rev-vdW-DF2 run on RuO₄ (C2/c), at a pressure of 8 GPa (remark: doubtful) finished: directionally averaged hole effective mass (harmonic mean) = 1.462 m0
DFT-PBE run on Ti₃N₂O₃ (Cmc2₁) finished: directionally averaged hole effective mass (harmonic mean) = 1.802 m0